We ran rev-vdW-DF2 on the band of the Hf-N stretch of NH2 bonded to Hf and N (mixed with the symmetric Hf-N stretch of NH2 bonded to Hf and Si; one mode per cell) at the reacting site after the step N-HfCl3* + N2H4 → N-HfCl2(NHNH2)* + HCl (earlier: HfCl4 binds at N-H and loses Cl as HCl) on β-Si$_{3}$N$_{4}$(0001) covered with NH$_{2}$ (6.0 nm⁻²) and NH (6.0 nm⁻²) (computational cell 1.5 nm² in area) (remark: not checked against measurements; the product may have lower forms; less sure, as it couples to atoms that were held) and found that its out-of-plane IR intensity per cell is 1.9 km/mol.